| Formula | Space group | Functional | Remark | Result |
|---|---|---|---|---|
| intermetallic Mg$_3$ZrRh$_4$ | #166 | r2SCAN | - | Zr 4d electron count per atom (filled states) 2.9; normalized first moment of the occupied Zr 4d projected density of states about E$_F$ -2.93 eV; Rh 4d electron count per atom (filled states) 8.7; normalized first moment of the occupied Rh 4d projected density of states about E$_F$ -2.24 eV |
| CoIrAl2 | Fm-3m | r2SCAN | metallic, and in good metals electrons carry most of the heat | electron thermal conductivity k$_e$ at 300 K (WF law) 160 W m⁻¹ K⁻¹; K/μ 2.02; longitudinal elastic wave velocity (v$_l$) 5.79 km/s; transverse speed of sound 3.16 km/s; average acoustic velocity 3.53 km/s; θ$_{Debye}$ 451 K; minimal lattice thermal conductivity (k$_{min}$) 1.2 W m⁻¹ K⁻¹ |
| C$_3$H$_4$KN$_7$O | #4 | r²SCAN+rVV10 | - | V$_{zz}$ at the K nucleus 1.81 ×10²¹ V/m²; (V$_{xx}$ − V$_{yy}$)/V$_{zz}$ at the K site 0.55; K quadrupolar coupling constant C$_Q$ (absolute value) 2.64 MHz; maximum potassium nuclear quadrupole resonance (NQR) frequency 1.38 MHz; V$_{zz}$ at the O nucleus -13.2 ×10²¹ V/m²; (V$_{xx}$ − V$_{yy}$)/V$_{zz}$ at the O site 0.88 |
| mercury uranium chloride (HgUCl$_4$) | #15 | r²SCAN+rVV10 | - | effective valence band density of states (300 K) 2.5e+20 per cm³; splitting between the top valence band and the next same-spin band 0.15 eV; separation of the valence-band edges of the two spin channels 0.00 eV |
| EuNiSi2 | Cmcm | r2SCAN | - | V$_{zz}$ at the Eu nucleus 6.40 ×10²¹ V/m²; (V$_{xx}$ − V$_{yy}$)/V$_{zz}$ at the Eu site 0.20; Eu quadrupolar coupling constant C$_Q$ (absolute value) 140 MHz; maximum europium nuclear quadrupole resonance (NQR) frequency 41.6 MHz; V$_{zz}$ at the Ni nucleus 1.26 ×10²¹ V/m²; (V$_{xx}$ − V$_{yy}$)/V$_{zz}$ at the Ni site 0.58 |
| Cd3 O2 S1 | #9 | HSE06 | - | computed energy gap 1.1 eV |
| cobalt rhodium selenide (CoRh$_2$Se$_4$) | #12 | HSE06 | - | computed minimum direct band gap 0.68 eV |
| intermetallic Sr$_2$In$_3$Al | #8 | r2SCAN | - | average volume of strontium atoms by Bader partitioning 21.4 Å³; average volume of indium atoms by Bader partitioning 34.5 Å³; average volume of aluminum atoms by Bader partitioning 25.2 Å³ |
| SrAlCr2O8 | Cm | r²SCAN+U | - | cell volume per atom 14 Å³ per atom |
| PbInPuCl6 | P-31c | r²SCAN+U | - | energy above the convex hull 43 meV per atom; density 4.17 g/cm^3 |
| sodium tantalum vanadium oxide (NaTaVO$_5$) | #15 | r²SCAN+U | - | average volume of sodium atoms by Bader partitioning 8.9 Å³; average volume of tantalum atoms by Bader partitioning 8.9 Å³; average volume of vanadium atoms by Bader partitioning 8.5 Å³; average volume of oxygen atoms by Bader partitioning 15.7 Å³ |
| intermetallic NiCu$_8$ | #139 | r2SCAN | - | second-order elastic constant C$_{11}$ 274 GPa; second-order elastic constant C$_{12}$ 87.9 GPa; second-order elastic constant C$_{13}$ 151 GPa; second-order elastic constant C$_{33}$ 212 GPa; second-order elastic constant C$_{44}$ 103 GPa; second-order elastic constant C$_{66}$ 32.9 GPa |
| Zr2Te3 | R-3 | r²SCAN+rVV10 | - | Drude plasma energy ħΩ_p 2.50 eV; root-mean-square Fermi velocity 3.97 ×10⁵ m/s; λ × ρ$_0$ 32.3 ×10⁻¹⁶ Ω m²; minimum unscreened plasma frequency 0.82 eV; max. plasma freq. 3.01 eV; electrical resistivity times electron mean free path (ρ·λ) for transport along the best axis 22.5 ×10⁻¹⁶ Ω m² |
| Ti3Ni2Ir2 | C2/m | r2SCAN | - | N(E$_F$) 0.68 per eV per atom |
| potassium thallium sulfide (K$_2$Tl$_2$S$_3$) | #12 | r²SCAN+rVV10 | - | VBM-referenced center of mass of the occupied S 3p partial DOS -2.15 eV |
| P2 Sb1 Y3 | #164 | r2SCAN | - | E$_{form}$ -1.7 eV per atom |
| intermetallic SrMg$_9$Au$_2$ | #141 | r2SCAN | - | N_4d(E$_F$) of Sr in states/(eV·Sr atom) 1.20; N_5d(E$_F$) of Au in states/(eV·Au atom) 0.042 |
| zirconium nickel antimonide (Zr$_2$Ni$_9$Sb) | #123 | r2SCAN | - | Re ε$_r$ at 633 nm wavelength -1.2; imaginary permittivity ε″ at 633 nm 32 |
| intermetallic Zr$_2$Rh$_3$Zn | #164 | r2SCAN | - | average net Bader charge per Zr atom 1.68 e; average net Bader charge per Rh atom -1.18 e; average net Bader charge per Zn atom 0.19 e |
| Ba5 Cd2 F1 Sb5 | #63 | HSE06 | - | computed energy gap 0.2 eV |
| cesium potassium lead bromide (CsK$_2$Pb$_2$Br$_7$) | #44 | r²SCAN+rVV10 | - | V$_{zz}$ at the Cs nucleus 0.79 ×10²¹ V/m²; (V$_{xx}$ − V$_{yy}$)/V$_{zz}$ at the Cs site 0.97; Cs quadrupolar coupling constant C$_Q$ (absolute value) 0.065 MHz; maximum cesium nuclear quadrupole resonance (NQR) frequency 0.013 MHz; V$_{zz}$ at the K nucleus 1.27 ×10²¹ V/m²; (V$_{xx}$ − V$_{yy}$)/V$_{zz}$ at the K site 0.15 |
| palladium copper telluride (Pd$_8$Cu$_2$Te) | #12 | r2SCAN | metallic, and in good metals electrons carry most of the heat | K/μ 4.11; longitudinal elastic wave velocity (v$_l$) 4.41 km/s; transverse speed of sound 1.89 km/s; average acoustic velocity 2.14 km/s; θ$_{Debye}$ 258 K; minimal lattice thermal conductivity (k$_{min}$) 0.75 W m⁻¹ K⁻¹ |
| intermetallic Sc$_3$ZrMn$_8$ | #1 | r2SCAN | - | ρλ along the worst axis 37.8 ×10⁻¹⁶ Ω m²; transport spin polarization -23 % |
| C$_{12}$H$_{18}$IN | #4 | r²SCAN+rVV10 | - | computed minimum direct band gap 3.72 eV; computed E$_g$ (with SOC) 3.48 eV |